At the RPBE//rev-vdW-DF2 level, the H-transfer step from adsorbed COH to the Rh(211) surface, COH* → CO* + H* shows an activation barrier from the adsorbed reactant of 0.45 eV.
According to RPBE, cubic BN (space group No. 216) (in shear on (111) along [-1-12], other stresses relaxed) has a true shear stress (at 1.4% shear strain) of 4.74 GPa, a true shear stress (at 3.5% shear strain) of 12.1 GPa, a true shear stress (at 7% shear strain) of 24.9 GPa, a true shear stress (at 10.5% shear strain) of 38.2 GPa, a true shear stress (at 14% shear strain) of 51.6 GPa and a true shear stress (at 17.5% shear strain) of 64.5 GPa.
According to RPBE, Hf (hcp) bicrystal with a (10-13) symmetric tilt boundary, rotation axis [1-210] (remark: the same calculation in r2SCAN missed its lab check) has a grain boundary energy of 0.355 J/m².
At the RPBE level, the Σ97 (940)[001] symmetric tilt grain boundary in fcc Cu (remark: not checked against measurements) shows a work of separation of 1.93 J/m².
According to ωB97M-V//PBE0-D3(BJ), the gas-phase reaction SiHMe(OEt)2 + HF → SiHMeF(OEt) + EtOH (remark: not checked against measurements) has a reaction enthalpy at 298 K of -41.1 kJ/mol, a Gibbs energy of reaction at 298 K and 1 bar of -51 kJ/mol, a Gibbs energy of reaction at 500 K and 1 bar of -58 kJ/mol and a Gibbs energy of reaction at 700 K and 1 bar of -65 kJ/mol.
At the r²SCAN level, Ge dangling bond back-bonded to two Ge and one O near the SiO2/Ge(001) interface (0.6 Å into the Ge from interface 1) (remark: one site in one model; one charge is only metastable; the same calculation in HSE06 failed its lab check on Si and SiC) shows a transition level above valence band of Ge (+1/0) of -0.15 eV, a transition level above valence band of Ge (+1/-1) of -0.17 eV and a transition level above valence band of Ge (0/-1) of -0.19 eV.
According to HSE06 ΔSCF, a Zr atom (bonded to 7 O at 2.02 to 2.43 Å; 0.4 Å into the amorphous ZrO2 from the interface) in a stack of amorphous Al2O3 with an amorphous ZrO2 overlayer (remark: atoms' shifts narrowly missed their lab check; one small model of the interface) has a core-level Zr 3d binding-energy shift (relative to the mean line inside the amorphous ZrO2) of 0.41 eV.
At the r2SCAN on r2SCAN+rVV10 geometries level, an O atom (in a molecule with no bond to the surface; bonded to C; accepting 3 H bonds from O) of intact adsorbed hexafluoroacetylacetone (enol) on hydroxylated α-Al2O3(0001) surface with 15.3 bridging OH groups per nm² (coverage 0.73 per nm²) (remark: at best metastable, as a reacted form is lower) shows a Bader charge of O (ground state) of -1.16 e.
According to ωB97X-D3(BJ), gaseous Si(OMe)(OEt)⁺ (doublet, cation of: ethoxo(methoxo)silicon) has a zero-point energy of 3.108 eV.
According to r²SCAN, an O atom (bonded to 2 In, 1 Ga and 1 Zn; 3.19 Å from the defect) at an O vacancy (charge 0; the missing O was bonded to 2 In, 1 Ga and 1 Zn; nearest metals In at 1.7 Å, Zn at 1.9 Å, In at 2.5 Å, Ga at 2.6 Å and Zn at 3.5 Å) in In-Ga-Zn oxide (amorphous, 4:2:3 metal atomic ratio) (remark: such values missed their lab check; a learned potential made the glass; it may ionize in a larger cell; the sign means little, as η is near 1) has a quadrupole coupling C_Q of ¹⁷O of -1.87 MHz and a field-gradient asymmetry η of 0.90.
At the rev-vdW-DF2 level, cyclo-[CCHCHCHCH] on Si-terminated TaSi2(10-12) shows a net Bader charge on the adsorbate of -1.30 e, a work function change on adsorption (one adsorbate per 1.53 nm²) of -0.36 eV and a highest harmonic wavenumber of the adsorbate of 3145 cm-1.
According to binary-encounter-Bethe (BEB) theory on Hartree-Fock orbitals with an ωB97M-V threshold, gaseous AlCl2(OPh) (name: dichloro(phenoxo)aluminium) (remark: not checked against measurements) has a total electron-impact ionization cross section at 70 eV of 21.4 Å², a total electron-impact ionization cross section at 100 eV of 20.9 Å², a total electron-impact ionization cross section at 200 eV of 16.6 Å², a total electron-impact ionization cross section at 500 eV of 9.74 Å² and a total electron-impact ionization cross section at 1000 eV of 5.90 Å².
At the r²SCAN level, Re substituting for Ag at an intrinsic stacking fault (ISF) on (111) in cubic Ag (space group No. 225) shows a magnetic moment of Re (on the site nearest the fault plane) of 2.31 μB and a magnetic moment of Re (far from the fault) of 2.18 μB.
At the PBE0-D3(BJ)//ωB97X-D3(BJ) level, gas-phase SnH3⁺ production via e⁻ + SnH3(OH) → SnH3⁺ + OH + 2e⁻ (remark: not checked against measurements) shows a thermochemical threshold energy at 0 K of 11.33 eV.
According to ωB97X-D3(BJ), gaseous GeF4(NCMe)⁺ (doublet, in loosely held pieces, cation of: (acetonitrile)tetrafluorogermanium) has a zero-point energy of 1.520 eV.
At the binary-encounter-Bethe (BEB) theory on Hartree-Fock orbitals with an ωB97M-V threshold level, gaseous BF3 (name: boron trifluoride) (remark: not checked against measurements; its ionization threshold is unsure) shows a total electron-impact ionization cross section at 20 eV of 0.177 Å², a total electron-impact ionization cross section at 30 eV of 1.36 Å², a total electron-impact ionization cross section at 50 eV of 2.92 Å², a total electron-impact ionization cross section at 70 eV of 3.67 Å², a total electron-impact ionization cross section at 100 eV of 4.10 Å² and a total electron-impact ionization cross section at 200 eV of 3.93 Å².
At the r2SCAN on r2SCAN+rVV10 geometries level, a C atom (bonded to H and 2 C; one of 3 alike) of intact adsorbed pyridine on bare m-HfO2(-111) surface (coverage 0.76 per nm²) shows a Bader charge of C (ground state) of 0.01 e, a Bader charge of C (with the core hole, counting its charge) of -1.24 e, an adsorbate's gain of Bader electrons with the core hole (which overstates the charge transfer) of 0.14 and a range of the initial-state C 1s shifts over the like atoms (highest less lowest) of 0.33 eV.
According to PBEsol on r2SCAN+rVV10 geometries, a substrate-free film of 10 cation layers cut parallel to (11-20) from a wurtzite-type ZnO crystal (P63mc) (with 1 HF taken up on each face per 29 Å² cell) (remark: not checked against measurements) has a surface energy (mean of both faces, relative to the crystal and free HF at 0 K) of 0.35 J/m2, an energy relative to the bulk wurtzite (P63mc) phase and free HF at 0 K of 64.3 meV per cation and an energy change from the bare film (per HF taken up, negative if favorable) of -1.258 eV.
According to HSE, a Ge dangling bond backed by two Si and one Ge near the interface of SiO2 on relaxed Si0.75Ge0.25(001) (1.4 Å into the Si0.75Ge0.25 from interface 1) (remark: one site in one model; shallow levels aren't counted) has a stable charge with the Fermi level at the VBM of Si0.75Ge0.25 of 1 e and a stable charge with the Fermi level at the CBM of Si0.75Ge0.25 of -1 e.
At the r2SCAN+rVV10 on rescaled PBEsol geometries level, a foreign In atom on the (111) crystal face of cubic Pd (space group No. 225) (unreconstructed, with the A step (close-packed, with a square microfacet), on the vicinal (557) surface with terraces 13.4 Å wide, one In per 8.2 Å of step) (remark: not checked against measurements; run without spin, though the metal is nearly magnetic; the binding is too near zero to tell its sign) shows a binding energy to the step (from its best terrace site to its best step site, positive if it gathers at steps) of -0.01 eV, a change in the step energy per length (on moving the In from the terrace to the step) of 1 meV/Å, a log10 of the ratio of its best step site's occupancy to its best terrace site's (dilute Boltzmann estimate at 25 °C) of -0.1, a log10 of the ratio of its best step site's occupancy to its best terrace site's (dilute Boltzmann estimate at 200 °C) of -0.1 and a log10 of the ratio of its best step site's occupancy to its best terrace site's (dilute Boltzmann estimate at 400 °C) of 0.0.
At the optB86b-vdW on r2SCAN geometries level, dissolved W in CuAl2 (space group I4/mcm) (rich limits set by the pure elements or spontaneous vacancies, ignoring other compounds) (remark: the same calculation in r2SCAN missed its lab check) shows an equilibrium activation energy of diffusion by Al vacancies, from its most stable site (Cu-rich) of 2.03 eV and an equilibrium activation energy of diffusion by Al vacancies, from its most stable site (Al-rich) of 2.47 eV.
At the DD-r2SCAN + one-dimensional multiphonon theory with HSE06 coupling level, interstitial Ag in 4H-SiC (space group P63mc) (net spin 1 μB at charge 0 and 0 μB at charge -1, in a metastable form at charge 0) (remark: one charge is never the lowest (negative U); such values missed their lab check badly, and real capture can be far faster) shows a direct multiphonon capture cross-section at 300 K (electron capture at charge 0) of 1.8e-17 cm².
According to LAK on r2SCAN geometries, an O atom (bonded to 2 Ga and 1 Zn; 3.59 Å from the defect) at interstitial H (charge +1; as a hydroxyl; nearest metals Ga at 2.4 Å, In at 2.6 Å, Zn at 2.6 Å, Ga at 2.8 Å and In at 3.1 Å) in In-Ga-Zn oxide (amorphous, 3:2:1 metal atomic ratio) (remark: such values missed their lab check; a learned potential made the glass) has a quadrupole coupling C_Q of ¹⁷O of 4.00 MHz.
At the r2SCAN+rVV10 level, a freestanding Hf0.5Zr0.5O2 membrane with (100) faces and 7 cation layers, derived from the polar oIII polymorph (Pca2_1) (polar axis c, Hf and Zr in alternate planes, bare) (remark: not checked against measurements; the k-mesh can miss a band edge) shows an ionisation energy (polarization's positive face) of 7.34 eV, an ionisation energy (polarization's negative face) of 7.59 eV, an electron affinity (polarization's positive face) of 3.51 eV, an electron affinity (polarization's negative face) of 3.76 eV and a calculated band gap (counting any surface states) of 3.83 eV.
At the HISS level, an O vacancy near the interface of nitrided SiO2 on the polar faces of 4H-SiC (3.0 Å into the amorphous SiO2 from interface 1, the Si face, (0001), of 4H-SiC against nitrided SiO2, at a site bonded to 2 Si) (remark: one site in one model; a metastable level in HSE06; the same calculation in HSE06 missed its lab check) shows a transition level above valence band of 4H-SiC (+1/0) of 0.85 eV.
At the RPBE + dilute-defect thermodynamics with r2SCAN vibrations level, interstitial osmium (Os(i)) in cubic OsSi (space group No. 221) (Os-Os dumbbell on Os's site, oriented about ⟨01-1⟩) (remark: not checked against measurements; uses lower magnetic states in which it wasn't relaxed) shows a log10 of the equilibrium concentration per lattice site at 400 °C (stoichiometric crystal) of -53.1, a log10 of the equilibrium concentration per lattice site at 400 °C (0.2 at.% excess Os) of -48.5 and a log10 of the equilibrium concentration per lattice site at 400 °C (0.2 at.% excess Si) of -57.8.
According to ωB97M-V//ωB97X-D3(BJ), gaseous Zr(MeCp)(OMe) (name: methoxo(methylcyclopentadienyl)zirconium) (remark: not checked against measurements; a ground state's spin is unsure) has an adiabatic electron affinity of 0.42 eV and an anion vertical detachment energy of 0.41 eV.
According to PBEsol ΔSCF on r2SCAN+rVV10 geometries, a Mo atom (in Cl3HMoO; bonded to O and 3 Cl, and to O of the surface) of the adsorbed product of the step O-MoCl4* + H2O → O-MoCl3(OH)* + HCl (earlier: MoCl5 binds at O-H and loses Cl as HCl) on hydroxylated α-cristobalite SiO2(101) (single silanols, 4.9 OH/nm²) (coverage 0.61 per nm²) (remark: not checked against measurements; the product may have lower forms; about the mean of a spin-split line; functionals disagree widely; less sure for a transition metal in a compound) has a core-level Mo 3d5/2 binding-energy shift (relative to Mo bonded to 6 C in gaseous hexacarbonylmolybdenum) of 3.01 eV.
According to PBE0-D3(BJ)//ωB97X-D3(BJ), electron-attachment-induced NCO loss from gas-phase Hf(NCO)4 giving Hf(NCO)3⁻ (remark: not checked against measurements) has a thermochemical threshold energy at 0 K of 4.20 eV.
At the LAK on r2SCAN geometries level, a hydroxyl's O at interstitial H (charge +1) in InGaZnO4 quenched into the amorphous state at 270 K ps⁻¹ (remark: such values missed their lab check; a learned potential made the glass; some sites include a lasting rearrangement of the glass) shows a size of the quadrupole coupling C_Q of ¹⁷O (mean over the 6 sites where it's bonded to 1 In, 1 Ga and 1 Zn) of 5.35 MHz and a size of the quadrupole coupling C_Q of ¹⁷O (mean over the 5 sites where it's bonded to 1 In and 2 Zn) of 5.62 MHz.
At the GGA-PBEsol level, monoclinic P21/c HfO2 with 3.12% cation-site Pb doping and 1.56% of O sites vacant for charge compensation (stress-free, one quasi-random Hf31PbO63 cell) (remark: not checked against measurements) shows a shortest edge of the pseudocubic cell of 5.091 Å, a middle edge of the pseudocubic cell of 5.197 Å and a longest edge of the pseudocubic cell of 5.271 Å.
At the transition-state theory with Eckart tunneling on ωB97M-V//ωB97X-D3(BJ) level, H + TiI4 → HI + TiI3 (abstraction, gas phase) (remark: not checked against measurements) shows a log10 of the rate constant in cm³ molecule⁻¹ s⁻¹ (100 °C, high-pressure limit) of -10.9, a log10 of the rate constant in cm³ molecule⁻¹ s⁻¹ (200 °C, high-pressure limit) of -10.7, a log10 of the rate constant in cm³ molecule⁻¹ s⁻¹ (300 °C, high-pressure limit) of -10.5 and a log10 of the rate constant in cm³ molecule⁻¹ s⁻¹ (400 °C, high-pressure limit) of -10.3.